AuMnO3 in #11 by r2SCAN+rVV10 (remark: not the ground state) -> CBM effective mass 1.30 m₀
Y5SnS4 in I4/m, (001) surface, 11.2 Å film by HSE12s -> theoretical bandgap 0.00 eV
Al4B7GaP12 in #156, dopants on mutually distant sites by optB86b-vdW (remark: doubtful: it includes the strain energy of another functional's geometry) -> energy of the pair relative to the two isolated defects -0.617 eV
SrIn2SnO6 in R-3, (11-20) surface, 11.1 Å film by HSE06 -> avg. NN distance rNN 2.108 angstrom, z_max − z_min of the slab's atomic positions 10.16 angstrom, closest atom–atom distance 1.962 angstrom
CsSe2V(001) surface in #15, film thickness 5.3 Å by PBEsol+SOC -> valence band maximum below the vacuum level 4.27 eV
monoclinic strontium orthosilicate, Ag_Sr defect (8-fold site), substituted fraction x = 1/8 by r2SCAN -> energy of substitution 7.75 eV
Fe2CoPdNi2 in C2/m, (100) surface, 7.5 Å film by PBEsol -> E_vac − EF 4.39 eV
ytterbium oxybromide in #129, I_Br defect, substituted fraction x = 1/8 by r2SCAN (remark: doubtful; 4f levels left out) -> theoretical largest energy gap near the Fermi level 4.572 eV
AlFeNi4(100) surface in #12, film thickness 3.8 Å by EAM (force field) -> surface energy per unit area 1.95 J m-2
Au3VSe4 in P-43m by r2SCAN -> theoretical bandgap 0.67 eV
BaCoO5Ru(110) surface in #15, film thickness 10.4 Å by PBEsol (remark: doubtful) -> E_vac − EF 3.84 eV
La2Ni2O5(101) surface in #84, film thickness 8.3 Å by PBEsol+U -> valence band maximum below the vacuum level 4.53 eV
Hg3SeTe4Zn2 in #44, V_Hg^{0} defect (site 2 of 3), supercell size: 30 atoms by PBEsol -> theoretical energy gap between occupied and unoccupied states 0.000 eV
As4BeCdSn2 in #82 by optPBE-vdW (remark: doubtful: it includes the strain energy of another functional's geometry) -> ΔEf -0.12 eV/atom
LaSTe2, V_La^{0} defect in a sheet, supercell size: 32 atoms by HSE06 -> N(E) within ~0.4 eV of EF 0.260 states/eV per atom
BC3Hf4 in #221 by PBEsol -> N(E) within ~0.4 eV of EF 0.256 states/eV per atom
BaLaTe2 in #194, V_La^{0} defect, supercell size: 32 atoms, reference: pure elements by r2SCAN -> formation enthalpy 1.96 eV
magnesium metasilicate post-perovskite, Pd_Mg defect, substituted fraction x = 1/12 by PBEsol -> energy of substitution 7.01 eV
NPdVZr2 in #123, C_N defect, substituted fraction x = 1/6 by PBEsol+DMFT -> maximum dynamically screened moment of a d shell in the paramagnetic state 1.160 μB, largest instantaneous d-electron local moment 2.101 μB
BaCoOS in #11, As_S defect, substituted fraction x = 1/8 by HSE06 -> energy of substitution 2.73 eV
La2Sb2Y in #127 by PET-OMat-S (machine-learned potential) (remark: without LO-TO splitting) -> highest-frequency Γ mode without LO–TO splitting 146 cm⁻¹
BaNi4O8 in #166, Br_Ni defect (site 2 of 2), substituted fraction x = 1/8 by PBEsol -> N(E) within ~0.4 eV of EF 0.578 states/eV per atom, spin polarization near EF 54.09 %, cell spin magnetic moment 4.984 μB, maximum spin magnetic moment on a single atom 1.194 μB
BeHg3Te6Zn2 in #8, V_Zn^{0} defect (site 2 of 2), supercell size: 36 atoms, reference: pure elements by PBEsol+D3(BJ) (remark: doubtful: it includes the strain energy of another functional's geometry) -> formation enthalpy 1.92 eV
Al12MoTiW2 in #25, O_i^{0} defect, supercell size: 32 atoms, reference: pure elements by r2SCAN -> formation enthalpy -1.42 eV